Computed values

* zinc-blende BP (space group F-43m), C on B's site, charge +1: PBEsol on-site force constant of C (in any direction) 18.8 eV/Å²
* bixbyite In2O3 (space group Ia-3), interstitial N, in its lowest form at each charge: DD-r2SCAN (remark: not checked against measurements) relaxation volume (charge +3, Fermi level at the valence band top) 16.4 Å³, relaxation volume (charge +3, Fermi level at the conduction band bottom) 33.5 Å³, slope of the formation energy with tensile biaxial strain in the (001) plane (charge +3, Fermi level at the valence band top, minimum over orientations) -223 meV/%, slope of the formation energy with tensile biaxial strain in the (001) plane (charge +3, Fermi level at the valence band top, maximum over orientations) -144 meV/%, slope of the formation energy with tensile strain under uniaxial stress along [110] (charge +3, Fermi level at the valence band top, minimum over orientations) -77 meV/%, slope of the formation energy with tensile strain under uniaxial stress along [110] (charge +3, Fermi level at the valence band top, maximum over orientations) -38 meV/%